crystal	space group	system	functional	remark	result
fcc Ir	-	Ag_Ir–V_Ir, at the global minimum of its migration energy profile	RPBE	the same calculation in PBEsol missed its lab check	relaxation volume -2.5 Å³
monoclinic ZrO₂	No. 14	Au_Zr center, global-minimum configuration found for each charge state	DFT-HSE06	not checked against measurements	relaxation volume (charge +2, Fermi level at the valence band top) 1.2 Å³; relaxation volume (charge +2, Fermi level at the conduction band bottom) 0.0 Å³
diamond cubic Si	No. 227	Re_Si center, global-minimum configuration found for each charge state	DFT-r2SCAN	-	relaxation volume (charge -1, Fermi level at the valence band top) 0.3 Å³; relaxation volume (charge -1, Fermi level at the conduction band bottom) 3.2 Å³; slope of the formation energy with tensile biaxial strain in the (001) plane (charge -1, Fermi level at the valence band top) -3 meV/%; slope of the formation energy with tensile strain under uniaxial stress along [110] (charge -1, Fermi level at the valence band top) -1 meV/%
zinc-blende SiC	-	B_C–B_C, global-minimum configuration found for each charge state	DD-r2SCAN	not checked against measurements	relaxation volume (charge 0) 8.6 Å³; slope of the formation energy with tensile biaxial strain in the (001) plane (charge 0, minimum over orientations) -249 meV/%; slope of the formation energy with tensile biaxial strain in the (001) plane (charge 0, maximum over orientations) -11 meV/%; slope of the formation energy with tensile strain under uniaxial stress along [110] (charge 0, minimum over orientations) -137 meV/%; slope of the formation energy with tensile strain under uniaxial stress along [110] (charge 0, maximum over orientations) 125 meV/%